First-principles data

- Sr₂MoCdO₆ in Fm3̄m, No. 225: DFT-PBEsol energy of formation -2.28 eV per atom
- TlScO₂ in Ima2, No. 46: DFT-r2SCAN energy of formation -2.54 eV per atom
- In₂Ga₄Te₅Se in Cm, No. 8: DFT-r2SCAN (remark: doubtful: it includes the strain energy of another functional's geometry) energy of formation -0.48 eV per atom
- YAu₃As₂ in C2/m, No. 12: optPBE-vdW (remark: doubtful: it includes the strain energy of another functional's geometry) energy of formation -0.36 eV per atom
- Ag₂HgSiS₂Se₂ in C2, No. 5: DFT-PBEsol energy of formation -0.29 eV per atom
- SrPb₂Te₃ in P3̄m1, No. 164: PET-OMat-S (machine-learned potential) energy of formation -0.85 eV per atom
- Co₅Al in P4/mmm, No. 123: MS-B86bl energy of formation -0.19 eV per atom
- Zr3Ru in Pm-3n: DFT-r2SCAN energy of formation -0.15 eV per atom
- CuMnS₂ in P6₃/mmc, No. 194: MACE-MPA-0 (machine-learned potential) energy of formation -0.41 eV per atom
- Sb₄SeS₂ in R3̄m, No. 166: DFT-HSE06 (remark: doubtful: it includes the strain energy of another functional's geometry) energy of formation -0.10 eV per atom
- NbCu₂Al₆ in Fmmm, No. 69: MACE-MPA-0 (machine-learned potential) energy of formation -0.15 eV per atom
- Hg₂Ge₂As₃P in C2, No. 5: DFT-r2SCAN energy of formation 0.00 eV per atom
- Al2SnO5 in Pnnm: vdW-DF2 (remark: doubtful: it includes the strain energy of another functional's geometry) energy of formation -2.52 eV per atom
- Cu3TeO3F3 in R3: DFT-PBEsol energy of formation -1.03 eV per atom
- RhCoInAl in F4̄3m, No. 216: MACE-MPA-0 (machine-learned potential) energy of formation -0.39 eV per atom
- Co2In3MnS8 in R-3m: SevenNet-l3i5 (machine-learned potential) energy of formation -0.40 eV per atom
- NbPt in Pm3̄m, No. 221: rSCAN (remark: doubtful: it includes the strain energy of another functional's geometry) energy of formation -0.29 eV per atom
- TaWMo₂S₈ in P3m1, No. 156: HSE06+D3(BJ) energy of formation -1.10 eV per atom
- Pd₈AuGe₂ in C2/m, No. 12: DFT-r2SCAN energy of formation -0.33 eV per atom
- TaCo₂Al₅ in I4/mmm, No. 139: DFT (LDA) energy of formation -0.49 eV per atom
- ScTiFe2C in P4/mmm: DFT (LDA) energy of formation -0.26 eV per atom
- La5LuAs6 in C2/m: DFT-r2SCAN energy of formation -1.81 eV per atom
- Bi₆O₈S in R3̄, No. 148: MACE-MPA-0 (machine-learned potential) energy of formation -1.26 eV per atom
- Zr₇C₃N₄ in R3̄m, No. 166: WC (remark: doubtful: it includes the strain energy of another functional's geometry) energy of formation -1.70 eV per atom